First-principles data

r2SCAN ΔSCF predicts that Ga on Al's site next to Hf on Al's site in alpha-Al2O3 (R-3c) (charge +1, atom: O with 2 Al at 1.87 to 1.88 Å, 1 Ga at 2.11 Å and 1 Hf at 2.11 Å, 2.1 Å from the defect) (remark: such values missed their lab check) has an O 1s core-electron binding energy shift (ΔCEBE) relative to the pristine lattice of 0.35 eV, an initial-state contribution to the O 1s core-level shift relative to the perfect crystal of 0.73 eV and a core-hole screening component of the oxygen 1s XPS chemical shift vs. the defect-free crystal of -0.38 eV. r2SCAN predicts that an O vacancy with added H near the interface of monoclinic HfO2(001) on amorphous SiO2 (2.5 Å into the monoclinic HfO2 from interface 1) (remark: one site in one model; the passivant doesn't stay bonded at the defect; its depth differs with its charge; not checked against measurements) has a binding energy (positive if bound) relative to interstitial H 4.7 Å into the monoclinic HfO2 (Fermi level at the VBM of monoclinic HfO2) of 0.48 eV. rev-vdW-DF2 gives the band of the Hf-N stretch of N bonded to two C and Hf (mixed with the N-C stretch of CH3 bonded to N; the lower in wavenumber of 2 such; one mode per cell) at the reacting site before the step O-H* + (O)2Hf(NEtMe)2* → (O)3Hf(NEtMe)* + HNEtMe (earlier: Hf(NEtMe)4 binds at O-H and loses NEtMe as HNEtMe, then the grafted group loses NEtMe as HNEtMe to another O-H) on a-SiO₂ terminated by OH at an areal density of 4.1 nm⁻² (computational cell 1.5 nm² in area) (remark: one small patch, and a learned potential made the glass) an avg. bond length (stretching bonds) of 2.027 Å. HSE06 predicts that a pair made of a calcium atom occupying a gallium lattice site and an indium atom occupying a gallium lattice site in wurtzite gallium nitride (charge +1, spin 1, about Cs symmetry, nucleus: N with 3 Ga at 1.96 to 1.99 Å and 1 Ca at 2.26 Å, with the most spin, mean of 2 alike) has a net p-electron spin within the atom's projector augmented-wave sphere of 0.494 electrons. LAK on r2SCAN geometries predicts that I-doped ZnTe (F-43m, 2.8×10²⁰ cm⁻³, 1.56% of Te sites substituted) (neutral dopant repeated periodically, cell clamped at the dopant-free r2SCAN+rVV10 lattice, SO coupling ignored) (remark: the same calculation in HSE06 missed its lab check) has an optical band gap widening of the undoped host with the same number of electrons in the rigid-band model of 0.435 eV, an optical mass for the same number of electrons added to the frozen bands of the undoped host of 0.234 m₀ and an unscreened plasmon energy of the undoped host at matched electron density in the rigid-band approximation (RBA) of 1.28 eV. LDA predicts that perovskite-structured BaZrO₃ (biaxially strained (111) film, ε = +2%, space group R-3c, pseudo-cubic frame with a ≤ b ≤ c) (remark: the same calculation in r2SCAN+rVV10 missed its lab check; r2SCAN+rVV10 missed a lab check of how strain shifts anatase's soft mode) has a Δε_soft/ε_ion along b of 0.37 and a c-axis soft-mode contribution normalized to the c-axis ionic dielectric constant of 0.37. r2SCAN with semicore states predicts that an In atom (bonded to 5 O at 2.05 to 2.24 Å) in amorphous oxide of In and Ga in the atomic ratio 3:1 (undefected host, quenched structure no. 7) (remark: such values missed their lab check, which had only other elements; a learned potential made the glass) has a ¹¹⁵In quadrupole coupling C_Q (eQV_zz/h) of -285 MHz. r2SCAN predicts that an In atom (bonded to 5 O; 2.53 Å from the defect) at interstitial H (charge +1; as a hydroxyl; nearest metals In at 2.5 Å, In at 2.6 Å, Ga at 2.9 Å, In at 3.2 Å and In at 3.5 Å) in InGaZnO₄ (amorphous, low density, 5.53 g/cm³) (remark: not checked against measurements; a learned potential made the glass; without the cell's charged background, about 0.2 eV higher per unit of positive charge; with the core hole its sign may differ) has an In 1s binding energy shift without final-state effects, relative to the In average in the defect-free film of -0.12 eV and a ΔEB(In 1s, initial state) with respect to the same site in the defect-free cell of 0.32 eV. harmonic transition-state theory on optB88-vdW//rev-vdW-DF2 gives the reaction SiH3CH3* → CH3* + SiH3* on W(110) (remark: the same calculation in rev-vdW-DF2 missed its lab check on barriers; it probably has a faster way to split) a log10 k_fwd (s⁻¹) at 200 °C of 1.6, a log10 k_fwd (s⁻¹) at 300 °C of 3.6, a log10 k_fwd (s⁻¹) at 400 °C of 4.9, a log10(k_rev/s⁻¹) at 300 °C, per site at unit coverages of 4.5 and a log10 γ at 300 °C, γ = reaction probability per gas-surface collision of 0.0. r2SCAN+rVV10 on r2SCAN geometries gives one impact of a neutral 5 eV O atom on rearranged amorphous Si₃N₄ with F and NH (0° incidence (along the normal), aimed 0.1 Å from the top Si atom, passing an F 0.6 Å above the top at 0.69 Å and an Si 0.8 Å below the top at 0.10 Å, slab temperature 0 K, at the time the force on the projectile peaks) (remark: not checked against measurements; one trajectory, not a mean; a learned potential made the glass) a relative potential energy (reference: substrate at rest, projectile far from the surface) of 2.00 eV. rev-vdW-DF2 gives adsorbed RuO₂ on Al/Ru-terminated RuAl(110) a change in zero-point energy upon adsorption of 0.05 eV, a net atoms-in-molecules (AIM) charge of the adsorbate of -2.47 e, an adsorbate-induced work function change, one adsorbate per 1.01 nm² of 0.01 eV and an upper end of the adsorbate's harmonic vibrational spectrum of 489 1/cm. ωB97M-V/SMD//B3LYP-D4 predicts that the aqueous cleavage of the Si-O bond of Si(CH3)2-O in the ring Si(CH3)2O(SiH2O)2 (a cluster model of a low-k organosilicate) by H3PO4 (3 further explicit waters, etchant at 1 mol/L, direct path with no adduct) (remark: this method missed its lab check) has a Gibbs free energy barrier at 25 °C (largest rise from the reactants or any preceding minimum) of 98.5 kJ mol⁻¹, a log10(k_Eyring/s⁻¹) per bond at 25 °C with 1 mol/L etchant of -4.5 and a per-bond log_10(k_TST/L mol⁻¹ s⁻¹) at 25 °C in the dilute limit of -4.5. rev-vdW-DF2 gives a single adsorbed Y atom on θ-TaN(0001) bearing a full NH layer at the next N positions (remark: it has partly or wholly broken a bond of the surface; an idealized termination) a shortest distance to an H atom at the most stable adsorption site of 2.09 Å, an adsorption height at the most stable site, measured from the clean surface's topmost atom of 0.49 Å, a Bader charge at the preferred adsorption site of 1.92 e and an adatom local spin magnetic moment, magnitude, by Hirshfeld analysis at the energetically most favorable site of 0.00 μ_B. HSE06 on r2SCAN geometries predicts that a Zn atom (bonded to 4 O; 2.33 Å from the defect) at interstitial H (charge +1; as a hydroxyl; nearest metals Zn at 2.3 Å, Zn at 2.4 Å, Zn at 2.4 Å, Zn at 2.6 Å and Ga at 3.6 Å) in amorphous oxide of Ga and Zn in the atomic ratio 1:1 (remark: such values missed their lab check; a learned potential made the glass) has a ⁶⁷Zn C_Q of 26.9 MHz. r2SCAN predicts that a selenium atom occupying an oxygen lattice site in beta-gallium(III) oxide (4-fold Ga-coordinated O site, mean distance 2.01 Å, total magnetic moment 1 μB for q = +5 and 0 μB for q = +4) (remark: it has rearranged away from the named sites; one charge is never the lowest (negative U); an unsure charge correction; one charge would lose its carrier to a band; from an extrapolated curve; such barriers missed their lab check, and real ones can be far lower) has a classical barrier to electron trapping by the defect in charge state +5, from configuration-coordinate curves of 0.70 eV and a Marcus-theory energy barrier to electron capture, initial charge +5 of 0.88 eV. G0W0@ωB97X-D3(BJ)//ωB97X-D3(BJ) gives gaseous Sn(OMe)2 (name: dimethoxotin) a BE of occupied level 1 (levels counted from the highest, degeneracies grouped) of 9.6 eV. r2SCAN+rVV10 predicts that the reaction NMe2* → NMe* + CH3* (ligand's decomposition on a metal; following HNMe2 → NMe2* + H) on clean Rh(111) (slab model with a 0.99 nm² lateral cell) (remark: r2SCAN+rVV10's magnetism here may be an artefact) has a d(N–C) at the TS (bond cleaved) of 1.98 Å and a minimum possible magnitude of the imaginary frequency at the saddle point of 593 1/cm. DD-PBE0 on HSE06 geometries gives P on C's site next to vanadium (V, which isn't a vacancy) on Si's site in 4H-SiC (P63mc) (4H polytype, charge +1, spin 1/2, on the quasi-cubic site of C and the quasi-cubic site of Si, about Cs symmetry, nucleus: V with 4 C at 1.89 to 2.40 Å, 1 P at 2.31 Å and 1 Si at 2.63 Å, part of the defect and with the most spin) (remark: not checked against measurements) a CQ(⁵¹V) of 5.36 MHz. r2SCAN gives an O atom (bonded to 2 Ga and 1 Zn; to 1 Ga and 2 Zn without the defect; 1.83 Å from the defect) at an O vacancy holding one H (charge -1; as H on metal; the missing O was bonded to 2 Ga and 1 Zn; nearest metals Zn at 1.8 Å, Ga at 1.8 Å, Ga at 2.4 Å, Ga at 3.0 Å and Ga at 3.2 Å) in amorphous oxide of Ga and Zn in the atomic ratio 2:1 (remark: not checked against measurements; a learned potential made the glass; it may ionize in a larger cell; metals trap two of the electrons; without the cell's charged background, about 0.2 eV higher per unit of positive charge; with the core hole its sign may differ) an O 1s binding energy shift without final-state effects, relative to the O average in the defect-free film of -0.80 eV and a ΔEB(O 1s, initial state) with respect to the same site in the defect-free cell of -0.16 eV. optB88-vdW//rev-vdW-DF2 predicts that Cu(hfac)(cod)* → Cu(cyclo[CCH₂CH₂CHCHCH₂CH₂CH])(hfac)* + H* on the Al-terminated θ-CuAl₂(001) surface with 1.6 CH₃CH(CH₂)CH₃ nm⁻² preadsorbed (1.83 nm² cell, cod: 1,5-cyclooctadiene, hfac: hexafluoroacetylacetonate) (remark: the same calculation in rev-vdW-DF2 missed its lab check on clean surfaces' barriers; the layer has a lower arrangement that the search missed; the barrier may be too high, as the path starts above the reactants' lowest state; the barrier may be too low, as DFT didn't follow the whole path; the clean surface was searched harder than the layer; the clean surface's value is doubtful; it binds differently on the clean surface) has a ΔETS relative to the clean surface (gas-phase reference for both) of -0.88 eV. LAK on r2SCAN geometries predicts that an O atom (bonded to 2 In, 1 Ga and 1 Zn at 1.90 to 2.19 Å) in a-In–Ga–Zn–O with cation ratio In:Ga:Zn = 2:1:2 (undefected host, quenched structure no. 6) (remark: such values missed their lab check; a learned potential made the glass) has a ¹⁷O quadrupole coupling C_Q (eQV_zz/h) of -1.25 MHz. G0W0@ωB97X-D3(BJ)//ωB97X-D3(BJ) predicts that gaseous SiH(OSiH3) (name: hydrido(siloxo)silicon) has a BE of occupied level 1 (levels counted from the highest, degeneracies grouped) of 9.2 eV, a BE of occupied level 2 (levels counted from the highest, degeneracies grouped) of 12.2 eV, a BE of occupied level 3 (levels counted from the highest, degeneracies grouped) of 12.2 eV, a BE of occupied level 4 (levels counted from the highest, degeneracies grouped) of 13.6 eV, a BE of occupied level 5 (levels counted from the highest, degeneracies grouped) of 14.3 eV and a BE of occupied level 6 (levels counted from the highest, degeneracies grouped) of 14.9 eV. r2SCAN+rVV10 gives Pd_3 on clean NiAl(110) (minimum-energy configuration found, non-reacted with the surface) (remark: this method missed its lab check; this method wrongly makes the bulk metal magnetic) a formation energy per metal atom (reference: bulk metal) of 0.13 eV. RPBE on r2SCAN geometries predicts that a substitutional iron dopant in silver (Fm-3m) (remark: not checked against measurements) has a solution energy of Fe relative to bulk Fe of 1.30 eV.